Calculated properties

Calculations on Cr3Sn (Pm-3n) with WC yield a density of states within about 0.2 eV of the Fermi energy of 0.937 states/eV per atom.